First-principles data

Calculations on F_O in a-Ga2O3 (at an O site with original Ga–O bond lengths of 1.83, 1.91 and 1.92 Å) with HSE06 hybrid DFT (remark: a learned potential made the glass; not checked against measurements; one site in one model) yield a Fermi level, counted upwards from the conduction band minimum, at which the ion takes two electrons and parts into a neutral O vacancy and a distant ion (charge +1) of -0.26 eV.

Calculations on a-InGaZnO (In:Ga:Zn = 3:2:1) with one O atom replaced by F (O site originally coordinated by Zn (2.01 Å) and two In (2.04 and 2.10 Å)) with HSE06 (relaxed in HSE06) (remark: a learned potential made the glass; not checked against measurements; one site in one model) yield a Fermi level, counted upwards from the conduction band minimum, at which the ion takes two electrons and parts into a neutral O vacancy and a distant ion (charge +1) of 0.55 eV.

With HSE06 hybrid DFT, we obtain for the Cl dopant at the O site of amorphous In-Zn-O with cation ratio In:Zn = 1:3 (O site originally coordinated by two Zn at 1.92 and 2.15 Å and two In at 2.17 and 2.43 Å) (remark: a learned potential made the glass; not checked against measurements; one site in one model; includes a lasting rearrangement of the glass) a Fermi level, counted upwards from the conduction band minimum, at which the ion takes two electrons and parts into a neutral O vacancy and a distant ion (charge +1) of 0.86 eV.

Calculations on a single F-for-O substitution in an amorphous InGaZnO4 model obtained by cooling at 270 K ps⁻¹ (O site, original bond lengths Ga–O 1.84 Å, Zn–O 1.98 and 2.15 Å, In–O 2.20 Å) with HISS (remark: a learned potential made the glass; not checked against measurements; one site in one model) yield a Fermi level, counted upwards from the conduction band minimum, at which the ion takes two electrons and parts into a neutral O vacancy and a distant ion (charge +1) of 0.32 eV.

Calculations on a-InGaZnO (In:Ga:Zn = 1:3:6) with one O atom replaced by F (first shell of the O site before the defect is introduced: Ga at 1.84 Å, Zn at 1.99, 2.01 and 2.07 Å) with r2SCAN meta-GGA (remark: a learned potential made the glass; not checked against measurements; one site in one model) yield a Fermi level, counted upwards from the conduction band minimum, at which the ion takes two electrons and parts into a neutral O vacancy and a distant ion (charge +1) of 0.69 eV.

Calculations on F on O's site in amorphous In-Zn oxide (In:Zn = 5:1) (at an O site originally bonded to Zn at 2.07 Å, In at 2.16 Å, In at 2.19 Å, In at 2.33 Å) with HISS (remark: a learned potential made the glass; not checked against measurements; one site in one model; includes a lasting rearrangement of the glass) yield a Fermi level, counted upwards from the conduction band minimum, at which the ion takes two electrons and parts into a neutral O vacancy and a distant ion (charge +1) of 1.23 eV.

Calculations on the F dopant at the O site of amorphous In-Ga-O with cation ratio In:Ga = 1:5 (at an O site with original Ga–O bond lengths of 1.85, 1.85 and 1.89 Å) with HSE06 hybrid DFT (remark: a learned potential made the glass; not checked against measurements; one site in one model; includes a lasting rearrangement of the glass) yield a Fermi level, counted upwards from the conduction band minimum, at which the ion takes two electrons and parts into a neutral O vacancy and a distant ion (charge +1) of 0.23 eV.

Calculations on the F dopant at the O site of amorphous In-Zn-O with cation ratio In:Zn = 2:1 (O site originally coordinated by four In atoms at 2.05, 2.10, 2.20 and 2.34 Å) with HISS (remark: a learned potential made the glass; not checked against measurements; one site in one model) yield a Fermi level, counted upwards from the conduction band minimum, at which the ion takes two electrons and parts into a neutral O vacancy and a distant ion (charge +1) of 0.73 eV.